## cubic MnRh<sub>4</sub>Ga<sub>3</sub> (Fd-3m), double counting: fixed, kelvin: 600
r2SCAN+DMFT at 600 K with a fixed double counting, paramagnetic results
maximum persistent local magnetic moment along one axis in the paramagnetic state (DMFT): 3.97 μ_B
largest single-axis instantaneous local moment from dynamical mean-field theory: 4.07 μ_B